PBEsol gives the (0001) facet of hexagonal Mn1 Pt3 [P6_3/mmc] (t_film = 4.5 Å) a work function of 5.32 eV.
r²SCAN gives monoclinic Mg2 O4 Sn1 Zn1 [Pm] a calculated widest gap near the Fermi level of 1.661 eV and a calculated gap between filled and empty levels of 1.661 eV.
LDA predicts that trigonal Cd7 Mg1 Se4 Te4 [P3m1] (widely separated impurity pair) has a calculated gap between filled and empty levels of 0.142 eV.
HSE06 gives a substitutional arsenic impurity at the oxygen site in rutile tin dioxide (3.12% As-doped) a calculated widest gap near the Fermi level of 1.074 eV, a calculated gap between filled and empty levels of 1.074 eV, a net spin moment of the cell of 1 μB and a largest spin moment on one atom of 0.482 μB. As measured, undoped SnO2 (P42/mnm) has a band gap of 3.6 eV (bulk).
r2SCAN+rVV10 predicts that hexagonal Hf3 Mn1 Sc3 Se1 Te1 [P-6] has a net moment of 0.31 μB per atom.
HSE06 predicts that the (11-20) facet of hexagonal perovskite rubidium cobalt trichloride [P6_3/mmc] (t_film = 13.8 Å) has a largest spin moment on one atom of 2.713 μB.
r²SCAN gives a 2D form of Ac1 I1 Pt1 an electron affinity of 3.95 eV.
MS-B86bl predicts that a thin (001)-oriented layer of Ba1 Cu1 Se3 Sn1 (~9 Å thick, indexed on the ordered crystal's axes) has a work function of 4.58 eV.
r²SCAN predicts that a substitutional tantalum impurity at the molybdenum site in tetragonal Br5 Mo1 O1 Rb2 [I4mm] (substituted fraction x = 1/4) has a net spin moment of the cell of 3 μB and a largest spin moment on one atom of 0.477 μB.
r²SCAN predicts that a substitutional hafnium impurity at the calcium site (site 2 of 3) in calcium metasilicate-walstromite (substituted fraction x = 1/6) has a lattice constant a of 6.728 Å, a lattice constant b of 6.784 Å, a lattice constant c of 9.484 Å and a change in volume per atom of 0.344 %.
PBEsol gives La4YSn3 [I4/mcm] a density of states within about 0.4 eV of the Fermi level of 1.057 states/eV per atom.
PBEsol predicts that a neutral Te-on-Co antisite in Sc5Co2Te [Fmmm] (32-atom cell) has a density of states within about 0.4 eV of the Fermi level of 0.961 states/eV per atom.
r²SCAN gives the (010) facet of monoclinic C4 Mo1 Si3 [Cm] (t_film = 4.6 Å) a mean distance to the nearest neighbour of 1.837 Å, a distance between the film's outermost nuclei of 3.244 Å and a shortest distance between two atoms of 1.779 Å.
SevenNet-l3i5 (machine-learned potential) gives cubic Ni4 Pt1 Zr1 [F-43m] a volume of 13.1 Å³ per atom.
GAM predicts that a substitutional silicon impurity at the indium site in rhombohedral ordered In0.5Ga0.5F3 [R-3] (substituted fraction x = 1/4) (remark: doubtful) has a net spin moment of the cell of 0.407 μB and a largest spin moment on one atom of 0.047 μB.
LDA gives the (100) facet of orthorhombic Cu2 La3 Sn2 [Immm] (t_film = 8.8 Å) a density of states within about 0.2 eV of the Fermi level of 1.056 states/eV per atom and a largest spin moment on one atom of 0.000 μB.
HSE06 predicts that In3ZnGa11P15 [P1] has a calculated widest gap near the Fermi level of 2.194 eV and a calculated gap between filled and empty levels of 0.000 eV.
PBEsol+DMFT gives the (0001) facet of trigonal Al2 O1 Ti6 [P-3m1] (t_film = 9.3 Å) a largest lasting moment of a d shell in the paramagnet of 0.496 μB, a largest instantaneous moment of a d shell of 1.708 μB and a mass enhancement of the quasiparticles of 1.393.
r²SCAN predicts that a substitutional bismuth impurity at the germanium site (4-fold site) in tetragonal Ge3N4 (germanium nitride) [I4_1/amd] (substituted fraction x = 1/12) (remark: doubtful) has a net spin moment of the cell of 0.206 μB and a largest spin moment on one atom of 0.036 μB.
mTASK gives tetragonal As1 Pt5 Tl1 [P4/mmm] a density of states within about 0.4 eV of the Fermi level of 0.205 states/eV per atom.
PBEsol gives the (100) facet of orthorhombic gadolinium chromite (t_film = 11.0 Å) (remark: not the ground state) a net moment of 2.00 μB per atom.
HSE06 gives Si substituting for Fe (site 1 of 2) in Fe3O4 [Cmcm] (1 in 18) (remark: not the ground state) a net spin moment of the cell of 78 μB and a largest spin moment on one atom of 4.102 μB.
r²SCAN gives a substitutional lead impurity at the indium site in monoclinic In2 O7 V2 [C2/m] (12.5% Pb-doped) a net spin moment of the cell of 7 μB and a largest spin moment on one atom of 1.189 μB.
r²SCAN gives a substitutional cadmium impurity at the magnesium site (site 2 of 2) in rhombohedral Mg2 S7 Zn5 [R3m] (substituted fraction x = 1/6) a lattice constant a of 3.863 Å, a lattice constant c of 66.75 Å, a mean distance from the doped site to its 4 nearest neighbours of 2.507 Å and a change in volume per atom of 0.545 %.
PBEsol predicts that MnFe2Ni [I4/mmm] (remark: doubtful) has a net moment of 0.48 μB per atom.
r2SCAN+rVV10 predicts that a substitutional platinum impurity at the nickel site (site 1 of 2) in orthorhombic Al2 Ni3 [Fdd2] (substituted fraction x = 1/18) has a density of states within about 0.4 eV of the Fermi level of 0.603 states/eV per atom.
r²SCAN gives Ag substituting for Mg in MgCd2HgS4 [I-42m] (1 in 4) a substitution energy of 3.88 eV.
OFR2 gives a neutral Ru-on-Ti antisite (8-fold site) in Ti3TaRu2 [P4/mmm] (24-atom cell, from the pure elements) (remark: doubtful: it includes the strain energy of another functional's geometry) a defect formation energy of 2.84 eV.
PBEsol predicts that a substitutional antimony impurity at the chromium site in cubic Al1 Cr4 W1 [F-43m] (substituted fraction x = 1/16) has a substitution energy of 1.86 eV.
r²SCAN gives a neutral tungsten-on-rhodium antisite defect (site 2 of 3) in monoclinic Rh3 W1 [C2/m] (supercell of 32 atoms, under rhodium-rich conditions) a defect formation energy of 1.82 eV.
TM predicts that tetragonal Hg1 Pd4 Sb3 Sr2 [P-4m2] has a density of states within about 0.4 eV of the Fermi level of 0.459 states/eV per atom.
HSE06 gives orthorhombic Cu3 Ni5 Ru1 [Imm2] (remark: doubtful: the cell isn't fully relaxed) a net moment of 0.71 μB per atom.